First-principles data

Compound & Symmetry & experiment & Functional & Lowest optical phonon at the zone centre (negative if imaginary) [cm⁻¹] & Mean electronic relative permittivity & Long-wavelength refractive index (mean over directions) & Birefringence (extraordinary less ordinary index) \\
\hline
Ti$_{2}$PbSrO$_{6}$ & P4mm & Pb0.5Sr0.5TiO3 (alloy): refractive index = 2.27 (film, at 532 nm) & DFT-PBEsol & -70.25 & 7.003 & 2.646 & -0.117 \\